Formula	Symmetry	Method	Formation energy [eV/atom]
RbBaSbCl6	P312	r2SCAN+rVV10	-1.94
W3NbC4	Amm2	PET-MAD-S 1.6 (machine-learned potential)	-0.28
Cd3HgS3Se	Amm2	r2SCAN+SOC	-0.66
monoclinic In<sub>3</sub>AsS<sub>3</sub>	No. 8	PET-OMAD-S (machine-learned potential)	-0.42